1. thermal (plasma-free) ALD of Ir on Ir(211), Ir(acac)(CO)$_2$ + N$_2$H$_4$ chemistry, doses: 10 Pa for 2 s then 100 Pa for 10 s, with 5 s purges, acac: acetylacetonate: a mean-field microkinetic model on r2SCAN+rVV10//rev-vdW-DF2 (worse than guessing on published processes) (remark: this model missed its lab check; every site acts as a step edge in the model; the precursor already loosens a ligand as it lands; the model has no sink for the precursor's carbon, so any that stays limits growth; self-limited growth, with solid C favoured) net Ir growth per cycle at 300 °C 2.0 atoms/nm²
2. AB-type thermal ALD of IrSi (A = IrCl(CO)$_3$, B = SiH$_3$Cl) on Si-terminated IrSi(011) (cell axes b < a < c), doses: 10 Pa for 2 s then 100 Pa for 10 s, with 5 s purges: a mean-field microkinetic model on optB88-vdW//rev-vdW-DF2 (worse than guessing on published processes) (remark: this model missed its lab check; growth from the precursor alone may be false; the model has no sink for the precursor's carbon, so any that stays limits growth; some by-products' volatility is assumed; self-limited growth, off the film's composition) net Ir growth per cycle at 300 °C 8.3 atoms/nm², net Si growth per cycle at 300 °C 14 atoms/nm²